First-principles data

With r2SCAN+D3(BJ), we obtain for InPS2Te2 (C2) an electron effective mass of 0.40 mₑ.